Calculations on CsTlCu2O2 (Imm2) with r2SCAN+U yield a shear elastic modulus of 8 GPa and an E of 23 GPa.
With r2SCAN, we obtain for BaCoN (Pnma) a shear elastic modulus of 23 GPa and an E of 60 GPa.
With r2SCAN, we obtain for YGa3(BO3)3(OH)3 (R3) a shear elastic modulus of 50 GPa and an E of 136 GPa.
Calculations on Rb2Au3 (Immm) with r2SCAN yield a shear elastic modulus of 16 GPa and an E of 41 GPa.
Calculations on GdTiO3 (Pnma) with r2SCAN+U yield a shear elastic modulus of 76 GPa and an E of 200 GPa.
With r2SCAN, we obtain for Mo5Si3C Nowotny phase a shear elastic modulus of 131 GPa and an E of 334 GPa.
With r2SCAN+rVV10, we obtain for SnGe4Te5 (Cm) a shear elastic modulus of 26 GPa and an E of 62 GPa.
Calculations on LiCuMn5Te8 (P3m1) with r2SCAN yield a shear elastic modulus of 13 GPa and an E of 35 GPa.
Calculations on Ni4MnO5 (I4/m) with r2SCAN+U yield a shear elastic modulus of 98 GPa and an E of 252 GPa.
With r2SCAN+rVV10, we obtain for CuInHfSe3 (Cmcm) a shear elastic modulus of 26 GPa and an E of 65 GPa.
Calculations on Li2CuSb (P63/mmc) with r2SCAN yield a shear elastic modulus of 32 GPa and an E of 78 GPa.
Calculations on HgCdS2 (I-42d) with r2SCAN+rVV10 yield a shear elastic modulus of 15 GPa and an E of 41 GPa.
With r2SCAN, we obtain for HfSi2O6 (C2) a shear elastic modulus of 19 GPa and an E of 45 GPa.
Calculations on CsScTe2 (R-3m) with r2SCAN+rVV10 yield a shear elastic modulus of 20 GPa and an E of 50 GPa.
Calculations on MnPd2 (Pnma) with r2SCAN yield a shear elastic modulus of 61 GPa and an E of 161 GPa.
With r2SCAN, we obtain for Sc2Si4O11 (C2221) a shear elastic modulus of 63 GPa and an E of 161 GPa.
With r2SCAN, we obtain for Be2GeSiN4 (I-4) a shear elastic modulus of 170 GPa and an E of 407 GPa.
With r2SCAN, we obtain for Ba2InSb3Te (Cm) a shear elastic modulus of 21 GPa and an E of 53 GPa.
Calculations on Tl2PbVO4 (P21/m) with r2SCAN+U yield a shear elastic modulus of 13 GPa and an E of 33 GPa.
With r2SCAN, we obtain for Al4GeAs3 (P-43m) a shear elastic modulus of 10 GPa and an E of 27 GPa.
Calculations on AgHgZnInSeS3 (P2221) with r2SCAN yield a shear elastic modulus of 19 GPa and an E of 51 GPa.
Calculations on Ca2OBr2 (P21/c) with r2SCAN yield a shear elastic modulus of 16 GPa and an E of 43 GPa.
With r2SCAN, we obtain for LiTi3N4 (Pm-3m) a shear elastic modulus of 215 GPa and an E of 511 GPa.
With r2SCAN+rVV10, we obtain for BaMgSnBi (I4/mmm) a shear elastic modulus of 22 GPa and an E of 55 GPa.